DFT results

| Crystal | Symmetry | System | Functional | Remark | Result | measured |
|---|---|---|---|---|---|---|
| Mg6PtIn2 | #157 | point defect Ga_In, 1 in 12 | rev-vdW-DF2 | - | density of states within about 0.4 eV of the Fermi level 0.347 states/eV per atom | - |
| Sr3NiPtO6 | #167 | neutral point defect Pt_i, 44-atom cell | r2SCAN+rVV10 | - | net spin moment of the cell 8 μB; largest spin moment on one atom 1.646 μB | - |
| ordered In0.25Ga0.75P0.5As0.5(010) surface | #8 | 6.0 Å film | BLYP+D3 | - | electron affinity 4.29 eV | - |
| CaCu2Au2Al8 | C2/m | - | DFT (r2SCAN) | - | mean distance from Cu to its 10 nearest neighbours 2.653 Å; mean distance from Au to its 10 nearest neighbours 2.691 Å | - |
| YLuTa2O8 | #82 | - | DFT (r2SCAN) | - | electron effective mass 1.98 electron masses | - |
| ordered Si0.5Ge0.5(001) surface | #51 | 16.6 Å film, hydrogen-capped | hybrid DFT (HSE06) | - | electron affinity 3.56 eV | - |
| Hf3TiNb2CoSb2 | #38 | - | hybrid DFT (HSE06) | - | density of states within about 0.4 eV of the Fermi level 0.422 states/eV per atom; energy of mixing from Hf3Ti3CoSb2 and Hf3Nb3CoSb2 in the P-62m structure -3.622 meV/atom | - |
| BaAgF5 | P-1 | (010) surface, 13.5 Å film | HISS | - | calculated band gap 3.98 eV | - |
| RhSn2(101) surface | #140 | 4.2 Å film | PBEsol+DMFT | - | largest lasting moment of a d shell in the paramagnet 0.083 μB; largest instantaneous moment of a d shell 1.145 μB; mass enhancement of the quasiparticles 1.088 | - |
| TaTi2C3(11-20) surface | #164 | 9.2 Å film | DFT (PBEsol) | - | density of states within about 0.2 eV of the Fermi level 0.421 states/eV per atom | - |
| U2Cu4As5 | #139 | - | DFT (r2SCAN) | - | volume 17.8 Å³ per atom | - |
| ferberite (FeWO4) | P2/c | - | r2SCAN+rVV10 | - | calculated band gap 0.00 eV | - |
| Ta3TiMo2Pt2 | #107 | - | EAM (force field) | - | elastic Debye temperature 271.6 K | - |
| Hf3Zr2TaN6 | #156 | point defect O_N (site 5 of 6), 1 in 24 | hybrid DFT (HSE06) | doubtful: it includes the strain energy of another functional's geometry | substitution energy -0.80 eV | - |
| Ta7Ni6(10-11) surface | #166 | 12.5 Å film | r2SCAN+rVV10 | - | work function 4.43 eV | - |
| Ta2WMoO11 | #160 | 2D sheet, 1 layer | DFT (LDA) | doubtful: it includes the strain energy of another functional's geometry | formation energy -2.66 eV per atom | - |
| Hf5CN4 | I4/mmm | (001) surface, 11.3 Å film | DFT (LDA) | - | density of states within about 0.2 eV of the Fermi level 0.314 states/eV per atom | - |
| Zr5RhZn4(110) surface | #123 | 7.0 Å film | DFT (r2SCAN) | - | surface energy 1.77 J/m² | - |
| Fr2WOCl5 | #107 | - | DFT (r2SCAN) | - | density of states within about 0.2 eV of the Fermi level 0.517 states/eV per atom | - |
| Sc2Mn2Ga2C | C2/m | (100) surface, 4.3 Å film | r2SCAN+rVV10 | - | work function 3.89 eV | - |
| Ni5Al3 | #65 | - | PBEsol+DMFT | - | largest lasting moment of a d shell in the paramagnet 0.073 μB; largest instantaneous moment of a d shell 0.989 μB; mass enhancement of the quasiparticles 1.292 | - |
| Ta(0001) surface | #194 | 9.3 Å film | MS0 | doubtful: it includes the strain energy of another functional's geometry | surface energy 3.56 J/m² | Ta (bcc, Im-3m): mean surface energy = 2.9 J/m² (value for 0 K) |
| TiCoGe | #62 | - | r2SCAN+SOC | - | density of states within about 0.4 eV of the Fermi level 0.704 states/eV per atom | - |
| Pd2Ni3GeSi3(010) surface | #38 | 16.1 Å film | PBEsol+DMFT | - | calculated band gap 0.00 eV | - |